- a-InGaZnO4 (cooling rate 3 K/ps), O atom (neighbours Ga at 1.85 Å (which has 4 O), Zn at 2.03 Å (4 O), Zn at 2.07 Å (4 O), Zn at 2.09 Å (4 O)), melt-quench model no. 4, without defects, 1 eV smearing, energy calibration from the experimental ZnO peak position: r2SCAN with half a core hole (remark: such values missed their lab check; a learned potential made the glass) onset of the O K-edge absorption (where the cross-section reaches 0.25 Mb) 532.59 eV, centroid of the O K-edge absorption (over 528 to 548 eV) 538.78 eV, peak energy of the O K-edge absorption (1st of 2 peaks) 536.1 eV, peak energy of the O K-edge absorption (2nd of 2 peaks) 538.4 eV